Simulation summary

BCl3 adsorbed on fluorinated monoclinic HfO2(-111), with 18.3 F per nm², coverage 0.76 per nm², intact | r2SCAN+rVV10 (remark: the surface is metastable, as it has a lower form) | d$_{min}$(Cl_ads···Hf_surf), nonbonded 3.63 Å | largest change in B–Cl bond distance upon adsorption 0.022 Å